Computed values

Task: estimate the r2SCAN molecular dynamics result for the recoil ejection of SiH3 from the surface of Si(111), with one H on each top Si atom, then modified (added H: 6.9 per nm²) (individual trajectory after a 3.853 eV surface-normal kick toward the vacuum on SiH3 as a whole, linked to the slab by 1 Si–Si bond, its Si located 0.68 Å below the uppermost atom, 1.15 nm² cell at 0 K).
Answer: gain in potential energy (at 12.41 fs) 0.78 eV, gain in potential energy (at 24.79 fs) 1.62 eV, gain in potential energy (at 40.15 fs) 2.38 eV, gain in potential energy (at 59.95 fs) 3.00 eV and gain in potential energy (at 88.55 fs) 3.36 eV